DFT (PBEsol) predicts that Si diffusion along the Σ9 (221)[1-10] symmetric tilt grain boundary in fcc Al (remark: the same calculation in r2SCAN missed its lab check) has an E_segr vs the solute in its ground-state site in bulk Al (<0 = bound) of -0.20 eV.